DFT results

A magnesium–nitrogen defect pair (Mg<sub>C</sub>–N<sub>C</sub>) in diamond (C) (q = 0, point group Cs, approximately C_3v) was studied in r2SCAN, where its average N–C bond length over 3 bonds to the defect N equals 1.482 Å and its total spin moment m<sub>spin</sub> equals 1 μB.